DFT results

At the HSE06 level, Nd(SeO3)Cl [No. 62] (remark: 4f levels left out) shows a calculated least direct gap of 5.71 eV. At the r²SCAN level, SrSn8 [No. 139] shows an interband ε2 (0.5 eV) of 130, an interband ε2 (0.75 eV) of 97, an interband ε2 (1 eV) of 76, an interband ε2 (1.25 eV) of 51, an interband ε2 (1.5 eV) of 43 and an interband ε2 (2 eV) of 34.